DFT results

formula & system & functional & remark & result \\
\hline
non-crystalline HfO$_{2}$ with 6.7 surface OH groups per square nanometer & reaction HfCl4 → HfCl3* + Cl* at a full inhibitor layer of imidazole (bound by imidazole + OH* → C3H3N2* + H2O; 3.3 per nm²), slab cell with a surface area of 1.19 nm² & r²SCAN+rVV10 & not checked against measurements; one patch of a glass that a learned potential made & E(adsorbed products) − E(separated reactants) -1.87 eV \\
bare tungsten(110) & reaction MoF6 → MoF5* + F* at a full inhibitor layer of ethanol (bound by EtOH → C2H5O* + ½ H2; 6.7 per nm²), 1.48 nm² slab cell, gas phase at 10 Pa & transition-state theory on optB88-vdW//r²SCAN+rVV10 & not checked against measurements; from a constrained structure, not a true saddle; the adsorbed precursor is ionized, so this holds only at about one per cell; the rate leaves out the wait in a deeper state, so may be far too fast; the top may be a constrained point on the way into the layer; with estimated vibrations & Arrhenius activation energy of the surface reaction starting from the adsorbed state at 400 °C 0.85 eV; log k (base 10, k in s⁻¹) for the surface reaction from the adsorbed state at 400 °C 5.9 \\
OCH$_{3}$-covered SiO$_{2}$(101) in the α-cristobalite phase with an areal density of 4.9 OCH$_{3}$/nm² & HfCl4 adsorbed, slab cell with a surface area of 1.63 nm² & r²SCAN+rVV10 & - & shortest Hf–O distance between the molecule and the surface (Hf in the molecule, O in the surface) 2.28 Å; maximum Hf-Cl bond elongation upon adsorption 4 %; net Bader charge on the adsorbed molecule -0.06 e \\
clean TiN(100) & bis(ethylcyclopentadienyl)ruthenium adsorbed on a full inhibitor layer of benzaldehyde (bound by benzaldehyde → benzaldehyde*; 2.2 per nm²), slab cell with a surface area of 1.78 nm² & rev-vdW-DF2//r²SCAN+rVV10 & not checked against measurements & molecular ΔE$_{ads}$ (negative for binding) -0.77 eV \\
bare ruthenium(0001) & reaction Ru(EtCp)2 → C14H17Ru* + H* (by C-H scission; Ru(EtCp)2 = bis(ethylcyclopentadienyl)ruthenium) at a full inhibitor layer of acetone (bound by acetone → C3H5O* + ½ H2; 4.4 per nm²), slab cell with a surface area of 1.57 nm² & r²SCAN+rVV10 & a spectator ligand has slipped on or left its metal; an unconfirmed saddle; the inhibitors move aside, over an unknown barrier & interatomic distance between the reacting carbon and hydrogen atoms at the transition state 1.45 Å; interatomic distance between the reacting hydrogen and ruthenium atoms at the transition state 1.73 Å; interatomic distance between the reacting carbon and ruthenium atoms at the transition state 2.16 Å \\
bare copper(111) & reaction Ru(tmm)(CO)3 → Ru(tmm)(CO)2* + CO* (Ru(tmm)(CO)3 = tricarbonyl(trimethylenemethane)ruthenium) at a full inhibitor layer of diethyl sulfide (bound by Et2S → C4H9S* + ½ H2; 2.7 per nm²), less one molecule per cell,, 1.48 nm² slab cell, gas phase at 10 Pa & transition-state theory on rev-vdW-DF2//r²SCAN+rVV10 & not checked against measurements; the inhibitors move aside, over an unknown barrier; with estimated vibrations & log10(k$_{rev}$/s⁻¹) at 250 °C 5.5; log10(r$_{fwd}$ / s⁻¹) per site at 250 °C, reverse reaction neglected -2.9 \\
β-Si3N4(0001) with 6.0 OH and 6.0 NH per nm², carrying the product of O-H* + MoCp2H2 → O-MoH(C5H5)2* + H2 & reaction MoH(C5H5)2* + H2 → MoH2(C5H5)* + CpH, 1.50 nm² slab cell, gas phase at 10 Pa & transition-state theory on ωB97M-V//r²SCAN+rVV10 & not checked against measurements; the slab has a lower form; with estimated vibrations & log10 of the net rate per site in s⁻¹ at 150 °C, ignoring competing reactions -28.5; log10 of the net rate per site in s⁻¹ at 250 °C, ignoring competing reactions -22.6; log10 of the net rate per site in s⁻¹ at 350 °C, ignoring competing reactions -18.6; log10 of the net rate per site in s⁻¹ at 450 °C, ignoring competing reactions -15.7 \\